Simulation summary

transition-state theory on HSE06-D3(BJ)//r2SCAN+rVV10 predicts that H2 adsorbed on β-Si3N4(0001) with 6.0 OH and 6.0 NH per nm², carrying the product of O-H* + RuCpEt(CO)2 → O-Ru(C5H5)(CO)2* + C2H6 (1.50 nm² periodic slab, gas held at 10 Pa) (remark: not checked against measurements; the slab has a lower form) has a log10 of the equilibrium fractional coverage by the intact molecule, ignoring reactions (250 °C) of -7.6. transition-state theory on rev-vdW-DF2//r2SCAN+rVV10 predicts that the reaction [C5H7O2]* + Ru(EtCp)2 → EtCp* + [C5H7O2]Ru(EtCp)* (Ru(EtCp)2 = bis(ethylcyclopentadienyl)ruthenium) at a full inhibitor layer of acetylacetone (enol) (bound by Hacac + OH* → C5H7O2* + H2O; 2.5 per nm²), less one molecule per cell, on disordered RuO$_2$ layer on Ru(0001), with 3.8 OH per nm² (a model of ruthenium's native oxide) (1.57 nm² periodic slab, gas held at 10 Pa) (remark: not checked against measurements; from a constrained structure, not a true saddle; its electronic state is in doubt; one patch of a glass that a learned potential made; the final products' energy is unknown; with estimated vibrations) has a log10 of the net rate per site in s⁻¹, ignoring competing reactions (150 °C) of -32.7, a log10 of the net rate per site in s⁻¹, ignoring competing reactions (250 °C) of -26.6 and a log10 of the net rate per site in s⁻¹, ignoring competing reactions (350 °C) of -22.5. transition-state theory on optB88-vdW//r2SCAN+rVV10 gives the reaction [C6H5N]H* + ZnEt2 → [C6H5N]ZnEt* + C2H6 (ZnEt2 = diethylzinc) at a full inhibitor layer of aniline (bound by aniline + OH* → C6H6N* + H2O; 4.2 per nm²) on amorphous HfO2 with 6.7 OH per nm² (1.19 nm² cell, gas at 10 Pa) (remark: not checked against measurements; one patch of a glass that a learned potential made; with estimated vibrations) a log10 of the rate constant of the reaction from the adsorbed state in s⁻¹ (250 °C) of -5.1. r2SCAN+rVV10 gives the reaction HfCp(OMe)3 → C8H13HfO3* + H* (by C-H scission; HfCp(OMe)3 = (cyclopentadienyl)trimethoxohafnium) at a full inhibitor layer of butanethiol (bound by BuSH → C4H9S* + ½ H2; 6.1 per nm²), less one molecule per cell, on clean W(110) (supercell area of 1.48 nm²) (remark: an unconfirmed saddle; the inhibitors move aside, over an unknown barrier; the reference layer relaxed to a lower form) a reacting C-H distance at the transition state of 1.37 Å, a reacting H-W distance at the transition state of 1.82 Å and a reacting C-W distance at the transition state of 2.36 Å. r2SCAN+rVV10 gives tricarbonyl(1,3-cyclohexadiene)ruthenium adsorbed on a full inhibitor layer of aniline (bound by aniline → C6H6N* + ½ H2; 4.5 per nm²) on bare TiN(100) surface (supercell area of 1.78 nm²) (remark: not checked against measurements) a molecular adsorption energy (negative if bound) of -0.51 eV. r2SCAN+rVV10 predicts that the reaction [C4H9S]* + Ru(C6H6)(chd) → [C4H9S]Ru(C6H6)* + chd (Ru(C6H6)(chd) = (benzene)(1,3-cyclohexadiene)ruthenium) at a full inhibitor layer of butanethiol (bound by BuSH → C4H9S* + ½ H2; 6.1 per nm²), less one molecule per cell, on clean Cu(111) (supercell area of 1.48 nm²) (remark: not checked against measurements; from a constrained structure, not a true saddle; its electronic state is in doubt) has a transition-state energy (relative to the separated reactants) of 3.71 eV and an activation barrier (from the adsorbed state) of 4.32 eV. transition-state theory on optB88-vdW//r2SCAN+rVV10 gives the reaction Ru(tmm)(CO)3 → Ru(CO)3* + tmm* (Ru(tmm)(CO)3 = tricarbonyl(trimethylenemethane)ruthenium) on bare NiAl(110) surface (0.92 nm² periodic slab, gas held at 10 Pa) (remark: r2SCAN+rVV10 missed its lab check on sticking probabilities; a higher saddle may lie on the way; the adsorbed molecule has a nearly broken bond; the product can fall back, so it assumes a further step that takes 1 s; the saddle covers only part of the step; the saddle may be that of another motion) a log10 of the net rate per site in s⁻¹, ignoring competing reactions (150 °C) of 4.2, a log10 of the net rate per site in s⁻¹, ignoring competing reactions (250 °C) of 3.4, a log10 of the net rate per site in s⁻¹, ignoring competing reactions (350 °C) of 0.8 and a log10 of the net rate per site in s⁻¹, ignoring competing reactions (450 °C) of -1.0. transition-state theory on HSE06-D3(BJ)//r2SCAN+rVV10 gives the reaction WCl4* + H2 → WHCl3* + HCl on amorphous SiO2 with 4.1 OH per nm², carrying the product of O-H* + WCl5 → O-WCl4* + HCl (1.45 nm² cell, gas at 10 Pa) (remark: not checked against measurements; one patch of a glass that a learned potential made; the precursor's own reaction is doubtful; the saddle may be that of another motion; the slab has a lower form) a log10 of the net rate per site in s⁻¹, ignoring competing reactions (150 °C) of -7.9, a log10 of the net rate per site in s⁻¹, ignoring competing reactions (250 °C) of -5.4, a log10 of the net rate per site in s⁻¹, ignoring competing reactions (350 °C) of -3.9 and a log10 of the net rate per site in s⁻¹, ignoring competing reactions (450 °C) of -2.7. transition-state theory on r2SCAN+rVV10 gives the reaction Ru(tmm)(CO)3 → Ru(tmm)(CO)2* + CO* (Ru(tmm)(CO)3 = tricarbonyl(trimethylenemethane)ruthenium) at a full inhibitor layer of acetic acid (bound by AcOH → C2H3O2* + ½ H2; 7.2 per nm²) on clean Pt(111) (1.67 nm² periodic slab, gas held at 10 Pa) (remark: not checked against measurements; from a constrained structure, not a true saddle; the final products' energy is unknown; the inhibitors move aside, over an unknown barrier; with estimated vibrations) a log10 of the net rate per site in s⁻¹, ignoring competing reactions (150 °C) of -42.5, a log10 of the net rate per site in s⁻¹, ignoring competing reactions (250 °C) of -34.7 and a log10 of the net rate per site in s⁻¹, ignoring competing reactions (350 °C) of -29.4. transition-state theory on HSE06-D3(BJ)//r2SCAN+rVV10 predicts that MoO2Cl2 adsorbed on a full inhibitor layer of aniline (bound by aniline + OH* → C6H6N* + H2O; 3.6 per nm²), less one molecule per cell, on model of the native oxide film on cobalt, wurtzite CoO(0001) with bridging OH at a surface density of 5.7 nm⁻² (supercell area of 1.40 nm²) (remark: not checked against measurements; with estimated vibrations) has a Arrhenius activation energy of molecular desorption (400 °C) of 2.09 eV, a log10 of the rate constant of molecular desorption in s⁻¹ (250 °C) of -2.5, a log10 of the rate constant of molecular desorption in s⁻¹ (400 °C) of 2.1 and a log10 of the rate constant of molecular desorption in s⁻¹ (550 °C) of 4.9. optB88-vdW//r2SCAN+rVV10 predicts that the reaction Co(CO)3(NO) → O* + C3CoNO3* on clean Co(0001) (supercell area of 0.84 nm²) (remark: r2SCAN+rVV10 missed its lab check on barriers) has an activation barrier (from the adsorbed state) of 0.61 eV and a transition-state energy (relative to the separated reactants) of -1.91 eV. transition-state theory on HSE06-D3(BJ)//r2SCAN+rVV10 gives the reaction Si-H* + Hf(NEtMe)4 → Si-Hf(NEtMe)3* + HNEtMe (Hf(NEtMe)4 = tetrakis(ethylmethylamido)hafnium) on Si$_{0.5}$Ge$_{0.5}$(100)-(2×1):H (1 H per dimer atom) (1.22 nm² periodic slab, gas held at 10 Pa) (remark: r2SCAN+rVV10 missed its lab check on sticking probabilities; crowded by its periodic images; one random arrangement of the alloy; with estimated vibrations) a log10 of the net rate per site in s⁻¹, ignoring competing reactions (150 °C) of 1.0, a log10 of the net rate per site in s⁻¹, ignoring competing reactions (250 °C) of 0.2, a log10 of the net rate per site in s⁻¹, ignoring competing reactions (350 °C) of -0.4 and a log10 of the net rate per site in s⁻¹, ignoring competing reactions (450 °C) of -0.8.